When an Al atom (in C2H6Al; bonded to 2 C, and to 2 O of the surface) of reacted AlMe3 (split into C2H6Al (on O) and CH3 (on Al)) on a-Al2O3 (7.2 OH/nm²) (areal coverage of 0.90 per square nanometer) is calculated with HSE06 ΔSCF on r2SCAN+rVV10 geometries (remark: its lab check passed, but had no case like this; one small patch, and a learned potential made the glass; the surface is metastable, as it has a lower form; its calibration, in a metal, may not carry over; other products may be lower), the core-level Al 2p3/2 binding energy (from the vacuum level of the adsorbate-free surface, calibrated to one measured line) is 78.31 eV.

When a surface Al atom (bonded to 3 N, and to C of the adsorbate; 0.1 Å above the adsorbate-free surface's top heavy atom) beside reacted CF2 (split into CF (on Al and N) and F (on Al)) on bare AlN(10-10) (coverage 1.08 per nm²) is calculated with PBEsol ΔSCF on r2SCAN+rVV10 geometries (remark: its lab check passed, but had no case like this; its calibration, in a metal, may not carry over; other products may be lower), the core-level Al 2p3/2 binding energy (from the vacuum level of the adsorbate-free surface, calibrated to one measured line) is 78.31 eV.

We ran RPBE ΔSCF on r2SCAN+rVV10 geometries on a surface Al atom (bonded to 6 Ru and 4 Al, and to W of the adsorbate; 0.1 Å below the adsorbate-free surface's top heavy atom; one of 2 alike) beside reacted WCl6 (split into Cl4W (on Al and Ru) and 2 × Cl (on Al and Ru)) on bare RuAl(110) (coverage 1.00 per nm²) (remark: its lab check passed, but had no case like this; its calibration, in a metal, may not carry over; other products may be lower) and found that its core-level Al 2p3/2 binding energy (from the Fermi level, calibrated to one measured line) is 72.07 eV.